Calculated properties

PBEsol+D3(BJ) gives AsSbI6 (space group R3) (remark: doubtful) a mean electron effective mass of 0.48 m_e. DFT (PBEsol) predicts that B4N3P (space group Cm) has a mean electron effective mass of 0.35 m_e. DFT (PBEsol) predicts that SnSi2Ge3N8 (space group Pm) has a mean electron effective mass of 0.31 m_e. DFT (PBEsol) predicts that Cd2TeS (space group P-4m2) has a mean electron effective mass of 0.05 m_e. DFT-LDA predicts that spinel ZnIn2O4 has a mean electron effective mass of 0.18 m_e. DFT-LDA gives β-GaS a mean electron effective mass of 0.61 m_e. DFT (PBEsol) predicts that InGa4As2P3 (space group P1) has a mean electron effective mass of 0.06 m_e. WC predicts that SnSiS3 (space group R3c) (remark: doubtful) has a mean electron effective mass of 0.78 m_e. DFT (PBEsol) gives Ge2SnSiO8 (space group P1) a mean electron effective mass of 0.58 m_e. DFT-LDA predicts that AsP3Nb4O16 (space group P1) (remark: doubtful) has a mean electron effective mass of 0.94 m_e. PBEsol+D3 gives SrHBr (space group P4/nmm) a mean electron effective mass of 0.49 m_e. DFT (PBE) gives ZnCdIn4O8 (space group F-43m) a mean electron effective mass of 0.16 m_e. rev-vdW-DF2 gives Ga4Te2SeS (space group Cm) a mean electron effective mass of 0.16 m_e. DFT (PBEsol) gives Cd3WN4 (space group Pmn21) a mean electron effective mass of 0.73 m_e. r2SCAN meta-GGA gives Cs2Pd2PtSe4 (space group Fmmm) a mean electron effective mass of 1.13 m_e. GLLB-SC predicts that Tl2SrPbI6 (space group C2/m) has a mean electron effective mass of 0.41 m_e.